crystal	case	theory	remark	ICOHP(Cl-Si), mean for added Cl bonded to 1 Si [eV]	⟨ICOBI⟩(Cl–Si), added Cl, CN_Si = 1
H-capped Si0.5Ge0.5(100)-(2×1) (one H per dimer atom) after uptake of 4.9 HCl per nm²	A = 1.23 nm² per surface cell	r²SCAN+rVV10	a rebuilt layer, which a real surface needn't reach; from a provisional projection; one random arrangement of the alloy	-7.27	0.90
H-saturated Si(111) (one H bonded to each top Si atom) after 0.9 HCl per nm² have been adsorbed	A = 1.15 nm² per surface cell	r²SCAN+rVV10	a rebuilt layer, which a real surface needn't reach; from a provisional projection	-6.74	0.85
4H-SiC(0001), with one H on each top Si atom, after adsorbing 1.0 HCl per nm²	A = 0.98 nm² per surface cell	r²SCAN+rVV10	a rebuilt layer, which a real surface needn't reach; from a provisional projection; on the hexagonally stacked one of this polytype's two terraces	-7.16	0.83
SiO2(0001) α-quartz slab, initially clean with siloxane termination, following replacement of oxygen by chlorine (2.8 O nm⁻², 2 Cl for each)	A = 1.44 nm² per surface cell	r²SCAN+rVV10	a rebuilt layer, which a real surface needn't reach; from a provisional projection	-8.14	0.91